Calculated properties

Calculations on the (112) surface of Pd5GaAs [P4/mmm] with r2SCAN meta-GGA yield a surface energy of 1.3 J m⁻².

With r2SCAN+rVV10, we obtain for tetragonal AuBi₃Se₂ [No. 139] (NSP calculation) a V/N of 28 Å^3/atom.

With DFT (PBEsol), we obtain for interstitial C in Y2PtGe [P21/m] a single-atom carbon binding energy in the host of -1.17 eV, an excess volume of the cell with one added C atom over the pristine cell of -0.6 Å³ and a total magnetic moment of the cell with one extra C atom relative to the pristine cell of 0.00 Bohr magnetons.

Calculations on an orthorhombic CFe₂SiY(112) slab [No. 63] with r2SCAN+rVV10 yield a surface energy of 2.0 J m⁻².

Calculations on a B20 iron germanide(210) slab with r2SCAN meta-GGA yield a work function φ of 4.5 eV.

Calculations on orthorhombic ordered W₀.₃₇₅Mo₀.₆₂₅ [No. 25] with r2SCAN meta-GGA yield a magnetization M of 0.0 μB per atom.

Calculations on a gold interstitial (Auᵢ) in orthorhombic ordered Hg₀.₂₅Zn₀.₇₅Te [No. 31] with the study of a defect in DD-RSH-CAM (with r2SCAN+rVV10's lattice and size correction) yield a depth of the defect donor level below the conduction band edge (DD-RSH-CAM functional) of 0.42 eV, a DD-RSH-CAM acceptor transition level of the defect relative to the valence band maximum of 1.74 eV and a min(ET − EV, EC − ET) for the deepest defect level in DD-RSH-CAM of 0.42 eV.

Calculations on a monoclinic BiNb₃O₉(102̄) slab [No. 11] with r2SCAN meta-GGA yield a surface energy of 0.7 J m⁻².